With PBEsol on r2SCAN+rVV10 geometries, we obtain for a vacuum-separated HfO2 (111) slab containing 5 cation planes and constructed from the nonpolar orthorhombic structure (space group Pbcn) (hkl in the 4.9 × 5.7 × 5.2 Å cell setting, 4 H2O/48 Å² adsorbed on each face) (remark: the same calculation in r2SCAN+rVV10 missed its lab check) a surface energy (mean of both faces, relative to the crystal and free H2O at 0 K) of -0.4 J/m² and an energy change from the bare film (per H2O taken up, negative if favorable) of -1.343 eV.